Calculated properties

RPBE//rev-vdW-DF2 run on IrCl(CO)3 on CO/Ir(111) at a precoverage of 5.8 CO/nm², 1.03 nm² of surface per periodic cell (remark: the same calculation in rev-vdW-DF2 missed its lab check on clean surfaces; the layer rearranges into a higher form than its reference, and a lower one may exist) finished: adsorption energy (negative if bound) = 0.09 eV
HSE06 on r2SCAN geometries run on interstitial Ti in amorphous Al2O3, averaged over the lowest-energy site in each cell (remark: not checked against measurements; a learned potential made the glass; charge or spin leaves the guest in some cells; an electronic state is unsure) finished: transition level above valence band (+2/+1) = 4.31 eV, transition level above valence band (+1/0) = 4.71 eV
r2SCAN on r2SCAN+rVV10 geometries run on bare Ge(100), with buckled dimers (p(2×2)), Cl atom (bonded to Ge of the surface) of reacted Si2Cl6 (split into Cl5Si2 (on Ge) and Cl (on Ge)), coverage 0.78 per nm² (remark: other products may be lower) finished: Bader charge of Cl (ground state) = -0.57 e, Bader charge of Cl (with the core hole, counting its charge) = 0.06 e, adsorbate's gain of Bader electrons with the core hole (which overstates the charge transfer) = 0.27
DD-r2SCAN run on 4H-SiC in P63mc, S on C's site next to interstitial N, on the hexagonal site of C, net spin 1 μB at charge 0 and 0 μB at charge -1, in a metastable form at charge -1 (remark: one charge is never the lowest (negative U); such values missed their lab check) finished: emission width at 0 K (hole capture at charge -1) = 0.47 eV
RPBE run on Zn substituting for Al at the Σ3 (111)[1-10] symmetric tilt grain boundary in CsCl-type RuAl, one solute atom per 0.62 nm² (remark: not checked against measurements; the fracture surfaces are metastable) finished: Rice-Wang change in the work of separation per solute atom (negative if embrittling) (solute at its most stable site on either fracture surface) = -0.38 eV
HSE06-D3(BJ)//r2SCAN+rVV10 run on SrF2 surface with (111) orientation, reaction Sr* + 2 F* + TMEDA(g) → Sr vacancy + SrF2(TMEDA)(g) (TMEDA = tetramethylethylenediamine) at a top Sr atom (originally bonded to 7 F), simulation cell with a 1.29 nm² cross-section parallel to the surface (remark: not checked against measurements) finished: overall reaction energy per atom removed = 5.17 eV
DFT-r2SCAN run on extra Rb atom in porous OSG (SiCOH) with CH3:Si = 2:3, charge state q = +1, lowest-energy site per supercell, averaged over supercells (remark: the glass is a bond-switching model) finished: Bader charge of Rb = 0.93 e, net spin moment = 0.0 μB
DD-RSH-CAM run on zinc-blende BAs, Bi_B finished: zero phonon line (hole capture at charge 0) = 1.10 eV
binary-encounter-Bethe (BEB) theory on G0W0 levels//ωB97X-D3(BJ) run on gaseous SeH(NEtMe), name: (ethylmethylamido)hydridoselenium (remark: not checked against measurements) finished: total electron-impact ionization cross section at 70 eV = 16.2 Å², total electron-impact ionization cross section at 100 eV = 15.5 Å², total electron-impact ionization cross section at 200 eV = 12.0 Å², total electron-impact ionization cross section at 500 eV = 6.91 Å², total electron-impact ionization cross section at 1000 eV = 4.16 Å²
DFT-r2SCAN run on a-In-Ga-O (cation ratio In:Ga = 2:1), O atom (bonded to 3 In at 2.04 to 2.17 Å), pristine, quenched model 7 (remark: such values missed their lab check; a learned potential made the glass) finished: quadrupole coupling C_Q of ¹⁷O = 4.68 MHz, field-gradient asymmetry η = 0.78
PBEsol + harmonic transition-state theory on rescaled r2SCAN geometries and vibrations run on Ta in P42/mnm, diffusion of interstitial S, in the (001) plane, where transport is slowest (remark: not checked against measurements) finished: log10 of the diffusivity in m²/s (100 °C) = -20.8, log10 of the diffusivity in m²/s (400 °C) = -14.1, log10 of the diffusivity in m²/s (800 °C) = -11.2, activation energy of diffusion (Arrhenius slope at 400 °C) = 1.10 eV, log10 of the diffusion prefactor D0 in m²/s (400 °C) = -5.9
DFT-r2SCAN run on silver at the coherent Ir(111)//Ru(0001) interphase boundary, interfacial solute density of one atom per 0.77 nm², 1:1 surface cells in coincidence at 0°, ruthenium layer strained by 0.5% and 0.5% (remark: not checked against measurements; an idealized interface, with no sites tried inside the Ru; the conductor would break within itself first) finished: free-surface segregation energy from a substitutional site in bulk Ir (negative if bound) (solute on the Ru fracture surface) = -1.42 eV
DFT-r2SCAN run on monoclinic HfO2 in P21/c, Ti on Hf's site next to interstitial N, charge -1, on the O site with 3 Hf at 2.04 to 2.14 Å, atom: N with 1 O at 1.46 Å, 1 Ti at 1.98 Å and 2 Hf at 2.17 to 2.22 Å, part of the defect finished: Bader charge of N (ground state) = -0.85 e
HSE06-D3(BJ)//r2SCAN+rVV10 run on a-Si2N2O with coverages of 1.7 nm⁻² for NH2, 3.4 nm⁻² for OH and 3.4 nm⁻² for NH, etch step (*O)SiF3 + HCl(g) → *OH + SiClF3(g) (HCl breaking the last Si-O back bond; once the site has reacted with 2 HF; the site also has a dative bond to *NH2), Si site (starting bonds F 1.64, F 1.64, F 1.67, N 1.75, O 1.77 Å) whose 1.77 Å bond is broken, cell area 1.18 nm² (remark: not checked against measurements; one patch of a glass that a learned potential made; one site of one small amorphous model; the reference surface relaxed to a lower form; the surface is metastable, as it has a lower form) finished: reaction energy (from the separated reactants to the separated products, at the best site found) = 0.18 eV
r2SCAN+rVV10 on rev-vdW-DF2 geometries run on clean RuO2(110), ordered monolayer of the carboxylic acid C9H18O2 (R-COOH → RCOO* + H*, R = octyl, H* on a surface anion), molecules packed at 2.55 per nm², 1 to a cell (remark: this kind of calculation missed its lab check; r2SCAN+rVV10's magnetism here may be an artefact; such changes were mostly too negative; without spin, though the layer may be magnetic) finished: change in work function on coating = -1.02 eV
DFT-r2SCAN run on tantalum at the [1-10] tilt Σ11 (332) symmetric coincidence-site-lattice grain boundary in FCC Cu, 1 solute atom per 1.20 nm² (remark: only its sign was checked against measurements) finished: Rice-Wang change in the work of separation per solute atom (negative if embrittling) (solute at its most stable site on either fracture surface) = 0.21 eV, change in the work of separation per area (solute at its most stable site on either fracture surface) = 0.03 J/m²
DFT-HSE06 run on C on O's site with added H near the interface of amorphous Al2O3 on β-Ga2O3(-201), β-Ga2O3, 0.8 Å from interface 1 (remark: one site in one model; a metastable level; the passivant doesn't stay bonded at the defect; the defect moves or rebonds away from this site; includes a wider rearrangement of the stack; an unsure charge correction; this method missed its lab check) finished: transition level above valence band of β-Ga2O3 (+6/+5) = 1.10 eV
r2SCAN+rVV10 run on titanium adatom on silver (100) finished: distance to the nearest Ag atom (at its lowest site) = 2.72 Å, height above the clean surface's outermost atom (at its lowest site) = 1.71 Å, Bader charge (at its lowest site) = 0.97 e, magnitude of its Hirshfeld spin moment (at its lowest site) = 2.06 μB
DFT-r2SCAN run on a-In–Ga–Zn–O with cation ratio In:Ga:Zn = 4:1:1, Zn atom (bonded to 5 O at 1.94 to 2.20 Å), pristine, quenched model 5 (remark: such values missed their lab check; a learned potential made the glass) finished: quadrupole coupling C_Q of ⁶⁷Zn = 18.0 MHz, field-gradient asymmetry η = 0.74
r2SCAN+rVV10 with HSE06 band edges run on ordered Mg0.5Zn0.5Se in P-4m2, Co_Zn, alloy with ordered site occupancies, growth conditions best suited to forming the defect, μ_Co − μ_Co(elemental) = 0 eV, μ_Zn − μ_Zn(elemental) = -1.02 eV (remark: not checked against measurements) finished: formation energy with Fermi level at valence band top (charge +1) = -0.04 eV, formation energy with Fermi level at valence band top (charge 0) = 0.17 eV, formation energy with Fermi level at valence band top (charge -1) = 2.85 eV, formation energy with Fermi level in mid gap = 0.17 eV
r2SCAN+rVV10 run on clean Al(111) surface, band of the Al-C stretch of C bonded to Al and O (one mode per cell) at the reacting site after the step Mo(CO)6 → Mo(CO)5* + CO*, cell covering 1.1 square nanometres (remark: the product may have lower forms) finished: mean length of the stretching bonds = 2.014 Å, Cartesian force constant between the bond's two atoms (along the bond) = 4.7 eV/Å²
DFT-r2SCAN run on substitutional Au on the Zr site in amorphous ZrB2, site average (remark: not checked against measurements; a learned potential made the glass; some hops differ from the host atom's; sites were chosen for an easy hop of the host's atom) finished: binding energy to a neighbouring Zr vacancy (positive if they attract) = 0.50 eV
DFT-HSE06 run on beta-Ga2O3, v_Ga-S_O associate, with the Ga site 4-coordinated by O (⟨d⟩ = 1.84 Å) and the O site 3-coordinated by Ga (⟨d⟩ = 1.87 Å), net spin moment 0 μ_B at q = +3, 1 μ_B at q = +2 (remark: it has rearranged away from the named sites; the same atoms are lower as another defect; one charge is never the lowest (negative U); from an extrapolated curve; such values missed their lab check) finished: relaxation energy (charge +2, from the geometry of charge +3) = 1.69 eV
RPBE//rev-vdW-DF2 run on conversion of adsorbed CH3CH2I to adsorbed CH3CHI plus adsorbed hydrogen on Ru(0001) covered beforehand by 2.9 TMM per nm², 1.02 nm² cell, tmm: trimethylenemethane (remark: not checked against measurements) finished: reaction energy (each species adsorbed separately) = 2.08 eV
DFT-r2SCAN run on Au at the Σ11 (332)[1-10] symmetric tilt grain boundary in bcc Mo, substituting for Mo 0.7 Å from the boundary plane, one solute atom per 0.93 nm² (remark: this method missed its lab check) finished: segregation energy from a substitutional site in bulk Mo (negative if bound) = -1.42 eV
HSE06-D3(BJ)//r2SCAN+rVV10 run on α-cristobalite SiO2(101) with 4.9 single silanols per nm², reaction O-Si(SiCl3)Cl(OH)* + H2O → O-Si(SiCl3)(OH)2* + HCl (co-reactant's ligand exchange; following O-H* + Si2Cl6 → O-Si(SiCl3)Cl2* + HCl and then O-Si(SiCl3)Cl2* + H2O → O-Si(SiCl3)Cl(OH)* + HCl; the grafted Si is bonded to one O of the surface; SiCl3 = trichlorosilyl), 1.63 nm² cell (remark: not checked against measurements) finished: adsorption energy before reaction (negative if bound) = -0.75 eV, reaction energy (from the separated reactants to the separated products) = 0.00 eV, reaction energy (from the separated reactants to the separated products, at the best site found) = -0.05 eV, reaction energy (from the separated reactants to the adsorbed products, before desorption) = -0.40 eV, desorption energy of the gaseous product = 0.39 eV
HISS run on C on Si's site with added H near the interface of nitrided SiO2 on 4H-SiC(11-20), 6.8 Å into the 4H-SiC from interface 1 (remark: one site in one model; the passivant doesn't stay bonded at the defect; not checked against measurements) finished: binding energy (positive if bound) relative to a free H atom (charge 0 before and after) = 1.58 eV, binding energy (positive if bound) relative to a free H atom (Fermi level at the VBM of 4H-SiC) = 3.27 eV, binding energy (positive if bound) relative to a free H atom (Fermi level at mid-gap of 4H-SiC) = 1.58 eV
r2SCAN ΔSCF run on amorphous Ga-Zn oxide (Ga:Zn = 1:1), Ga atom (with a share of the trapped electrons; neighbours O at 1.85, 1.87 and 2.02 Å; nearest metal Ga at 2.55 Å; 1.7 Å from the defect) at an O vacancy (charge 0; the missing O was bonded to 2 Ga and 1 Zn; nearest metals Ga at 1.5 Å, Ga at 1.7 Å, Ga at 3.5 Å, Ga at 3.6 Å and Zn at 3.6 Å) (remark: not checked against measurements; a learned potential made the glass; includes a lasting rearrangement of the glass) finished: core-level Ga 2p binding-energy shift (relative to its element's mean in the defect-free film) = 0.10 eV
DFT-HSE06 run on wurtzite GaN in P63mc, Mn on Ga's site next to Zn on Ga's site, charge +1, spin 1, about Cs symmetry, nucleus: Mn with 4 N at 1.75 to 1.83 Å, part of the defect and with the most spin (remark: transition-metal guests' couplings missed their lab check; the orbital term is left out, and may be large) finished: principal ⁵⁵Mn hyperfine value (smallest in size) = -45.6 MHz, principal ⁵⁵Mn hyperfine value (middle in size) = -72.9 MHz, principal ⁵⁵Mn hyperfine value (largest in size) = -102 MHz, core-polarization part of the isotropic ⁵⁵Mn hyperfine coupling = -273 MHz
DFT-HSE06 run on alpha-Al2O3, Mo_Al, M_tot = 0 μ_B at q = +3, M_tot = 1 μ_B at q = +2 (remark: such values missed their lab check) finished: relaxation energy (charge +3, from the geometry of charge +2) = 1.18 eV, Huang Rhys factor (charge +3, from the geometry of charge +2) = 15, effective phonon energy (charge +3, along the +3/+2 configuration coordinate) = 68 meV, relaxation energy (charge +2, from the geometry of charge +3) = 1.22 eV, Huang Rhys factor (charge +2, from the geometry of charge +3) = 16, effective phonon energy (charge +2, along the +3/+2 configuration coordinate) = 68 meV
RPBE//r2SCAN+rVV10 run on (10-10)-oriented AlN functionalized with a single OH at every surface Al site and a single H at every surface N site, reaction O-H* + ZnEt2 → O-ZnEt* + C2H6 (first ligand exchange), calculated in a cell of 0.93 square nanometers (remark: not checked against measurements) finished: adsorption energy before reaction (negative if bound) = 0.57 eV, reaction energy (from the separated reactants to the separated products) = -0.82 eV, reaction energy (from the separated reactants to the adsorbed products, before desorption) = -0.62 eV, desorption energy of the gaseous product = -0.20 eV
r2SCAN + T-matrix run on zinc-blende InAs in F-43m, Ge_In, net charge +1 e (remark: not checked against measurements; the defect's scattering is probably a little low; a charged defect's resonance can depend on the cell's size; the host's gap nearly or wholly closes in this functional) finished: lowest resonant phonon-scattering frequency (sharp or broad, from the scattering phase shifts) = 2.4 THz